According to GGA-PBE, BN (space group F-43m) (-1% biaxial strain in the (110) plane) has a directionally averaged hole effective mass (harmonic mean) of 0.529 m0, a total energy per atom referenced to zero strain of 3.772 meV/atom and an avg. in-plane stress (+ = tension) of -10.31 GPa.
According to GGA-PBE, NaCl-type calcium selenide (ε_[001] = +0.75%, uniaxial) has a directionally averaged hole effective mass (harmonic mean) of 0.404 m0, a total energy per atom referenced to zero strain of 0.459 meV/atom and an axial stress under uniaxial loading (tensile positive) of 0.706 GPa.
According to r²SCAN+rVV10, ScYN2 (space group R3m) (remark: doubtful) has a directionally averaged hole effective mass (harmonic mean) of 1.589 m0.
According to GGA-PBE, T2-MgAl2C2 (P = 4 GPa) has a directionally averaged hole effective mass (harmonic mean) of 0.611 m0.
According to GGA-PBEsol, ilmenite cadmium metastannate (remark: doubtful) has a directionally averaged hole effective mass (harmonic mean) of 2.489 m0.
At the GGA-PBEsol level, Hf3ZrNi4Sn4 (space group P-43m) shows a directionally averaged hole effective mass (harmonic mean) of 0.570 m0, a shear modulus (VRH average) of 83.12 GPa, a VRH Young's modulus of 208.0 GPa, a maximum phonon frequency at Γ (simulation cell) of 240.0 cm-1, an E_mix (ref. HfNiSn and ZrNiSn, both F-43m) of 0.219 meV/atom and a ν_VRH of 0.251.
According to LDA, zinc telluride (space group F-43m) (P = 0.5 GPa) has a directionally averaged hole effective mass (harmonic mean) of 0.186 m0. Experimentally, ZnTe (zincblende, F-43m) at ambient pressure has a hole mass of 0.68 m_e (300 K).
According to r²SCAN, Al2AsP (space group P-4m2) has a directionally averaged hole effective mass (harmonic mean) of 0.309 m0 and an E_mix (ref. AlAs and AlP, both F-43m) of 6.896 meV/atom.
According to vdW-DF, ScInN2 (space group P4/nmm) (remark: doubtful) has a directionally averaged hole effective mass (harmonic mean) of 0.526 m0.
According to GGA-PBEsol, MgCd2S3 (space group I-4m2) has a directionally averaged hole effective mass (harmonic mean) of 0.413 m0.
According to GGA-PBEsol, Li3AgBr4 (space group Pm-3m) (remark: doubtful) has a directionally averaged hole effective mass (harmonic mean) of 0.440 m0 and a maximum phonon frequency at Γ (simulation cell) of 174.2 cm-1.
According to r²SCAN+D3(BJ), GaAlN2 (space group P3m1) ((0001) in-plane biaxial strain of +2.4%) has a directionally averaged hole effective mass (harmonic mean) of 0.635 m0.